Crystal; Symmetry; Case; Functional; Remark; Result; experiment
Mg2TlCd; F-43m; -; r2SCAN meta-GGA; -; density of states within about 0.2 eV of the Fermi level 0.442 states/eV per atom; -
PbGe; P6₃mc, #186; +1.5% biaxial strain in the (11-20) plane, other dimensions held; DFT (PBEsol); -; "density of states within about 0.2 eV of the Fermi level 0.191 states/eV per atom; mean Fermi velocity 4.795 10⁵ m/s; energy relative to the unstrained cell 4.328 meV/atom; mean in-plane stress, positive in tension 1.411 GPa"; -
TaWS₂Se₂; P3m1, #156; -; DFT (PBE); -; density of states within about 0.2 eV of the Fermi level 0.428 states/eV per atom; -
Mo; -; -; r2SCAN meta-GGA; -; "density of states within about 0.2 eV of the Fermi level 0.562 states/eV per atom; mean Fermi velocity 8.282 10⁵ m/s; shear modulus (Hill average) 123.0 GPa; Young's modulus (Hill average) 320.7 GPa; elastic constant C11 487.9 GPa; elastic constant C12 164.6 GPa"; shear modulus = 120 GPa (polycrystal, arc-cast), Young's modulus = 329 GPa (bcc), C11 = 460 GPa (bcc, single crystal, 298 K), C12 = 176 GPa (bcc, single crystal, 298 K)
face-centered cubic Cd; -; -; r2SCAN+D3(BJ); -; density of states within about 0.2 eV of the Fermi level 0.351 states/eV per atom; -
ErAl₂; Fd3̄m, #227; -; r2SCAN meta-GGA; -; "density of states within about 0.2 eV of the Fermi level 0.947 states/eV per atom; spin polarisation near the Fermi level -49.32 %; shear modulus (Hill average) 69.63 GPa; Young's modulus (Hill average) 163.3 GPa; elastic constant C11 187.1 GPa; elastic constant C12 31.14 GPa"; -
Fe3Co4; R-3m; -; r2SCAN meta-GGA; -; density of states within about 0.2 eV of the Fermi level 1.454 states/eV per atom; -
Fe₄CdB₄Pb; Cmmm, #65; at 4 GPa; DFT (PBE); -; "density of states within about 0.2 eV of the Fermi level 0.540 states/eV per atom; spin polarisation near the Fermi level 4.70 %; largest spin moment on one atom 1.137 μB"; -
AlBNSb; Pmm2, #25; -; PBE+D3(BJ); -; density of states within about 0.2 eV of the Fermi level 0.244 states/eV per atom; -
CsCl-type LiPd; Pm3̄m, #221; -; WC; -; density of states within about 0.2 eV of the Fermi level 0.339 states/eV per atom; -
Nb₃Mo₃CuAl; R3, #146; +1.2% shear strain between [11-20] and [0001]; DFT (PBEsol); -; "density of states within about 0.2 eV of the Fermi level 1.027 states/eV per atom; energy relative to the unstrained cell 0.698 meV/atom; shear stress 1.240 GPa"; -
Ba₃P; P6₃/mcm, #193; at 4 GPa; DFT (PBEsol); -; density of states within about 0.2 eV of the Fermi level 0.841 states/eV per atom; -
InC; Fm3̄m, #225; -; DFT (PBE); -; "density of states within about 0.2 eV of the Fermi level 0.534 states/eV per atom; mean Fermi velocity 7.631 10⁵ m/s; shear modulus (Hill average) 57.31 GPa; Young's modulus (Hill average) 149.1 GPa; elastic constant C11 208.8 GPa; elastic constant C12 82.31 GPa"; -
CaCd₂; I4/mmm, #139; -; LAK; -; density of states within about 0.2 eV of the Fermi level 0.429 states/eV per atom; -
hexagonal Pd2Ge; P-62m; -1.5% biaxial strain in the (0001) plane; DFT (PBE); -; "density of states within about 0.2 eV of the Fermi level 0.232 states/eV per atom; energy relative to the unstrained cell 2.734 meV/atom; mean in-plane stress, positive in tension -1.730 GPa"; -
BaSrTa₂O₆; Fm3̄m, #225; -; PW91; -; density of states within about 0.2 eV of the Fermi level 0.223 states/eV per atom; -
WMo5; P2/m; -; rSCAN; -; density of states within about 0.2 eV of the Fermi level 0.539 states/eV per atom; -
PtFeCo₃Ni₃; P4mm, #99; -; DFT-LDA; -; "density of states within about 0.2 eV of the Fermi level 1.199 states/eV per atom; spin polarisation near the Fermi level -62.47 %; largest spin moment on one atom 2.657 μB"; -
MoGeSi; I4mm; +3% biaxial strain in the (001) plane, other dimensions held; DFT (PBEsol); doubtful; density of states within about 0.2 eV of the Fermi level 0.124 states/eV per atom; -
CrMnSi₂; P2₁, #4; -; DFT (PBEsol); -; "density of states within about 0.2 eV of the Fermi level 0.857 states/eV per atom; spin polarisation near the Fermi level 2.30 %; largest spin moment on one atom 1.194 μB"; -
MgPb; Pmma, #51; -1.5% biaxial strain in the (001) plane; DFT (PBEsol); doubtful; density of states within about 0.2 eV of the Fermi level 0.396 states/eV per atom; -
B2 CoFe; Pm-3m; -; DFT-LDA; -; "density of states within about 0.2 eV of the Fermi level 0.824 states/eV per atom; spin polarisation near the Fermi level -68.17 %; shear modulus (Hill average) 91.32 GPa; Young's modulus (Hill average) 242.6 GPa; elastic constant C11 289.6 GPa; elastic constant C12 208.4 GPa"; -
Ti₄VCN₄; R3m, #160; -0.5% uniaxial strain along [0001]; r2SCAN meta-GGA; -; density of states within about 0.2 eV of the Fermi level 0.451 states/eV per atom; -
Ag₆ZnSn; Pmm2, #25; -2.4% biaxial strain in the (100) plane; DFT (PBEsol); -; "density of states within about 0.2 eV of the Fermi level 0.324 states/eV per atom; mean in-plane stress, positive in tension -4.923 GPa"; -
hexagonal HfB₂; -; -; r2SCAN meta-GGA; -; density of states within about 0.2 eV of the Fermi level 0.090 states/eV per atom; -
Au3Cu3Sn2; Amm2; +1.5% shear strain between [010] and [100]; DFT (PBEsol); -; "density of states within about 0.2 eV of the Fermi level 0.272 states/eV per atom; energy relative to the unstrained cell 0.433 meV/atom; shear stress 0.525 GPa"; -
NbMoSe₂Te₂; P2/m, #10; -; rSCAN; -; density of states within about 0.2 eV of the Fermi level 0.434 states/eV per atom; -
ScV₃As₅; P6̄2m, #189; at 6 GPa; r2SCAN meta-GGA; -; "density of states within about 0.2 eV of the Fermi level 0.484 states/eV per atom; spin polarisation near the Fermi level 20.10 %; largest spin moment on one atom 1.342 μB"; -
ZnCu₂SnO₄; P4mm, #99; -; rev-vdW-DF2; doubtful; density of states within about 0.2 eV of the Fermi level 0.283 states/eV per atom; -
ZrNbN₂; P4/mmm, #123; -; r2SCAN meta-GGA; -; density of states within about 0.2 eV of the Fermi level 0.437 states/eV per atom; -
TaWSSe₃; P3m1, #156; +0.75% biaxial strain in the (0001) plane; PBE+D3(BJ); -; "density of states within about 0.2 eV of the Fermi level 0.436 states/eV per atom; energy relative to the unstrained cell 1.395 meV/atom; mean in-plane stress, positive in tension 1.714 GPa"; -
WPt; Pmma, #51; -; DFT (PBE); -; "density of states within about 0.2 eV of the Fermi level 0.671 states/eV per atom; mean Fermi velocity 3.880 10⁵ m/s"; -